Simulation summary

Ru2As3P (space group Pm), +1.2% biaxial strain in the (001) plane
functional: HSE06
longest As–X distance (X = first-shell neighbor): 2.519 Å
relative change in the (001) interplanar spacing: -0.429 %

Fe3As2O8 (space group P-1, No. 2), ε_biax = -2% in the (001) plane
functional: HSE06
longest As–X distance (X = first-shell neighbor): 1.694 Å
relative change in the (001) interplanar spacing: 1.814 %

NbAs2 (niobium diarsenide) (space group C2/m, No. 12), ε_biax = -2% in the (100) plane
functional: r2SCAN
longest As–X distance (X = first-shell neighbor): 3.086 Å
relative change in the (100) interplanar spacing: 1.078 %

CrAs2 (chromium diarsenide) (space group Pnn2, No. 34)
functional: r2SCAN
longest As–X distance (X = first-shell neighbor): 2.544 Å

Mg4SiGe3P2As6 (space group P1), +1.5% uniaxial strain along [001]
functional: r2SCAN
longest As–X distance (X = first-shell neighbor): 2.656 Å
average strain perpendicular to the loading direction: -0.511 %

Rb4K8SbAsBi2 (space group Imm2, No. 44)
functional: PBEsol
longest As–X distance (X = first-shell neighbor): 3.526 Å

In3GaAs2Sb2 (space group Pmm2, No. 25), -0.5% [010] uniaxial strain
functional: r2SCAN
longest As–X distance (X = first-shell neighbor): 2.667 Å
average strain perpendicular to the loading direction: 0.129 %

Al6AsP5 (space group Cm, No. 8), +1% [001] uniaxial strain
functional: r2SCAN
longest As–X distance (X = first-shell neighbor): 2.446 Å
average strain perpendicular to the loading direction: -0.241 %

MoAs2 (molybdenum diarsenide) (space group Cmc21, No. 36), ε_biax = -1% in the (001) plane
functional: r2SCAN
longest As–X distance (X = first-shell neighbor): 2.595 Å
relative change in the (001) interplanar spacing: 0.759 %

In8AlGaAs10 (space group Cm, No. 8), -2% [010] uniaxial strain
functional: r2SCAN
longest As–X distance (X = first-shell neighbor): 2.641 Å
average strain perpendicular to the loading direction: 0.531 %

W2Mo2P5As3 (space group Cm), at 1.5 GPa
functional: r2SCAN
longest As–X distance (X = first-shell neighbor): 2.604 Å
ΔV/V0: -0.841 %